Computed values

Task: estimate the r2SCAN+rVV10 result for Rb2NaPbCl5 [No. 36].
Answer: mean Bader basin volume V_Bader of Rb 27.6 Å³, mean Bader basin volume V_Bader of Na 9.8 Å³, mean Bader basin volume V_Bader of Pb 24.7 Å³ and mean Bader basin volume V_Bader of Cl 35.7 Å³